DFT results

With r2SCAN+rVV10, we obtain for an S atom (in F3S, which has no bond to the surface; bonded to 3 F) of reacted SF6 (split into F3S (with no bond to the surface) and 3 × F (on Ga)) on clean GaAs(110) (surface coverage 0.74 nm⁻²) (remark: other products may be lower) a S-F bond length (min) of 1.53 angstrom, a longest S–F bond length of 1.57 angstrom and a vertical offset Δz from the highest non-H atom of the pre-adsorption surface of 1.4 angstrom.